Simulation summary

DFT (PBEsol) predicts that orthorhombic Cu3Pt (space group Cmmm) has a B_0 of 196 GPa.
HSE12 predicts that cubic AlCaZn (space group F-43m) has a B_0 of 42 GPa.
DFT (PBEsol) gives SrAu2Ga (space group R-3m) a B_0 of 62 GPa.
PET-OMAD-S (machine-learned potential) predicts that rhombohedral CdClLiSe (space group R3m) has a B_0 of 30 GPa.
DFT (PBEsol) gives tetragonal Cd4HgSe5 (space group I-4) a B_0 of 52 GPa.
DFT (PBEsol) gives orthorhombic AlV6Zn (space group Amm2) a B_0 of 175 GPa.
r2SCAN meta-GGA gives monoclinic CSi5 (space group P2/m) a B_0 of 111 GPa.
DFT (PBEsol) gives ZrCu2In (space group Fm-3m) a B_0 of 133 GPa.